Q: What does r2SCAN+SOC give for Ir₃RhIn₄ (Im3̄m)?
A: The DOS within ~0.4 eV of EF is 0.468 states/eV per atom.